formula	symmetry	case	theory	ionization energy [eV]
Cs4BeP2	R-3m, #166	(10-10) surface, 5.2 Å thick film	HISS+SOC	1.5
Cu2InAlS2Se2	C2	(100) surface, 5.5 Å film	DFT-LDA	5.0
RbAgC2	P4/mmm, #123	(110) surface, 9.5 Å thick film	r2SCAN+rVV10	5.1
Zn3SSeTe	Imm2, #44	(100) surface, 6.1 Å thick film	DFT (PBEsol)	5.3